Calculated properties

Calculations on a (001)-oriented surface of VW [Imma] (13.0 Å thick) with PET-OMAD-S (machine-learned potential) yield a surface formation energy of 3.1 J/m2.
With HSE06, we obtain for sulfur incorporated on the oxygen sublattice (SO) (next to 2 Al and 1 Pt) in PtAlO4 [I4_1md] (1 in every 16 substituted) a density of electronic states g(E) within roughly 0.4 eV on either side of the Fermi level of 0.292 states/eV per atom.